{"compound": "Al2InVSr2S8", "space_group": "P-42m", "method": "TASK", "computed band gap Eg [eV]": 0.86}
{"compound": "RhPt4Al5 intermetallic", "space_group": "P4/m", "system": "(110) slab, 14.3 Å thick", "method": "HSE06", "remark": "doubtful: it includes the strain energy of another functional's geometry", "E_surf [J/m2]": 1.76}
{"compound": "hafnium tungsten silicide HfWSi", "space_group": "Pnma", "system": "(100) slab, 13.8 Å thick", "method": "PBEsol", "DOS within ~0.2 eV of EF [states/eV per atom]": 0.515}
{"compound": "potassium sodium indium iodide K2NaInI4", "space_group": "P2/m", "method": "PBEsol", "bulk modulus B0 [GPa]": 15}
{"compound": "Pt4Pd5Zn4 intermetallic", "space_group": "I4/m", "system": "(110) slab, 13.7 Å thick", "method": "r²SCAN", "⟨dNN⟩ [Å]": 2.592, "slab thickness d between the centres of the outermost atoms [Å]": 12.78, "minimum atomic pair distance r_min [Å]": 2.491}
{"compound": "Al2Si2O7", "space_group": "P21/c", "method": "PBEsol", "cell volume per atom [Å^3/atom]": 10.5}
{"compound": "Sn3S4Se2", "system": "arsenic substitutional on selenium (AsSe) in a sheet, 25% As-doped", "method": "PBEsol+D3(BJ)", "remark": "doubtful", "net spin magnetic moment per cell [μ_B]": 0.317, "largest atomic spin magnetic moment [μ_B]": 0.126}
{"compound": "Ni2AuIn intermetallic", "space_group": "Fm-3m", "method": "TPSS", "reflectance at 589 nm [%]": 46.34, "n(589 nm)": 2.266, "extinction coefficient at 589 nm": 2.495, "n(193 nm)": 1.365, "extinction coefficient at 193 nm": 2.022}